Formula & Case & Method & Remark & Segregation energy from substitutional solution in bulk rhodium (negative when the solute is bound) [eV] \\
\hline
platinum impurity at the CSL Σ5 (310)[001] symmetric tilt boundary in fcc rhodium & substituting for Rh 2.9 Å from the boundary plane, one solute atom per 0.91 nm² & r²SCAN & this method missed its lab check & -0.03 \\
Mo at the Rh(111)/N-terminated wurtzite AlN(000-1) coincidence interface & substituting on the most compressed Rh site, one solute atom per 0.75 nm², matched at 4:3 surface cells, rotated by 30°, AlN strained by -0.1% and -0.1% & r²SCAN & not checked against measurements; an idealized interface, with no sites tried inside the AlN & 0.13 \\